[PBEsol] W4Ni3 [Cm], (010)-oriented surface, 6.6 Å thick (remark: doubtful: the cell's symmetry or starting geometry may have kept it from a lower structure): density of states within about 0.2 eV of the Fermi level = 1.171 states/eV per atom
[PBEsol] YRhAu2 [I4/mmm], (100)-oriented surface, 8.0 Å thick: density of states within about 0.2 eV of the Fermi level = 0.542 states/eV per atom
[PBEsol] ScTe4 [P4/mcc], (100)-oriented surface, 12.6 Å thick: electron affinity = 4.80 eV
[r2SCAN] BaSrCa2Cu2N2 [Amm2]: mean distance from Ba to its 2 nearest neighbours = 2.718 Å
[HSE06] Hf2PdSi2 [Immm], (100)-oriented surface, 3.8 Å thick: computed band gap = 0.00 eV
[r2SCAN+rVV10] V4Cr5 [I4/mmm], (110)-oriented surface, 6.1 Å thick: work function = 5.01 eV
[r2SCAN] Pt5Al [C2/m]: lattice constant a = 11.89 Å, lattice constant b = 2.818 Å, lattice constant c = 5.552 Å, density = 18.51 g/cm³, mean distance to the nearest neighbour = 2.671 Å, β of the conventional cell = 104.8 °
[HSE06+D3(BJ)] ordered MoSe1.5Te0.5 [Pm]: density of states within about 0.4 eV of the Fermi level = 0.157 states/eV per atom
[HSE06] Mg2HfTi3O10 [Cm], V substituting for Ti (site 3 of 3), 16.7% V: computed widest gap near the Fermi level = 3.472 eV, computed gap between filled and empty levels = 3.472 eV, net spin moment of the cell = 1 μB, largest spin moment on one atom = 0.802 μB
[r2SCAN] In2S2Se [C2/c], Hg substitutional on In (Hg_In), 1 in every 12 substituted: substitution energy = 2.51 eV
[HSE06] SnZnO2 [P-1], neutral Sn vacancy (4-fold site), 32-atom cell, from the pure elements: defect formation energy = 1.58 eV
[LDA] CaHgBr2 [R-3m] (remark: doubtful: it relaxed to a cell whose proportions differ from the given one's by over 8%): elastic constant C44 = -1.28 GPa
[PET-OMAD-S (machine-learned potential)] SnBGe10 [P1], mid pair: interaction energy of the pair (negative for attraction) = 0.086 eV
[HSE06] BaScIrO6 [P312], (11-20)-oriented surface, 5.3 Å thick: computed smallest direct gap = 2.164 eV, largest spin moment on one atom = 0.000 μB
[r2SCAN+D4] zinc(II) selenide (ZnSe) [R3m], Ag substitutional on Zn (Ag_Zn) (site 1 of 3), 1 in every 12 substituted: substitution energy = 2.20 eV
[r2SCAN] BaScV2O8 [P-3m1], neutral O-site vacancy (v_O) (1-fold site), supercell size: 36 atoms, reference: pure elements: defect formation energy = -1.48 eV